First-principles data

Formula, Symmetry, Functional, Result
In6Ca5, Immm, r²SCAN, "ε″ (interband, 3 eV) 7.6; ε″ (interband, 5 eV) 4.4"
Fe4La2SrBa5O15, Cc, r2SCAN+U, V/N 15.8 Å³/atom